DFT results

A surface Mo atom (bonded to 2 O and 10 Mo, and to N of the adsorbate; 1.0 Å below the adsorbate-free surface's top heavy atom) beside reacted HfCp(NMe2)3 (split into C9H17HfN2 (on Mo and O) and C2H6N (on Mo)) on Mo(110) with one threefold-site O atom per two top-layer Mo atoms (2×1 periodicity) (at a coverage of 0.89/nm²) was studied in r²SCAN ΔSCF on r²SCAN+rVV10 geometries (remark: its lab check passed, but had no case like this; other products may be lower), where its EB(Mo 3d5/2) (EF = 0, calibrated to one experimental line) equals 228.41 eV, its Mo 3d5/2 core-level shift with respect to the substrate line equals 0.52 eV, its Mo 3d5/2 core-level shift excluding final-state screening, relative to the same line of the substrate equals 0.61 eV and its Mo 3d5/2 final-state shift vs. the substrate line equals -0.09 eV.